{"compound": "rhombohedral Li3TaSeS3", "space_group": "R3m, rhombohedral", "method": "r2SCAN+rVV10", "magnitude of CQ(S) [MHz]": 2.77, "highest nuclear quadrupole resonance frequency of sulfur [MHz]": 1.38}
{"compound": "rhombohedral CaPd2Sn", "space_group": "R-3m, rhombohedral", "method": "DFT (r2SCAN)", "magnitude of CQ(Pd) [MHz]": 140, "highest nuclear quadrupole resonance frequency of palladium [MHz]": 42.1, "Vzz(Sn) [×10²¹ V/m²]": 21.3, "EFG asymmetry (Sn)": 0.00}
{"compound": "orthorhombic AuInGeSe3", "space_group": "Cmcm, orthorhombic", "method": "DFT (r2SCAN)", "magnitude of CQ(Ge) [MHz]": 51.3, "highest nuclear quadrupole resonance frequency of germanium [MHz]": 8.47}
{"compound": "orthorhombic Sn2Se2S", "space_group": "Immm, orthorhombic", "method": "r2SCAN+rVV10", "magnitude of CQ(S) [MHz]": 28.0, "highest nuclear quadrupole resonance frequency of sulfur [MHz]": 14.3}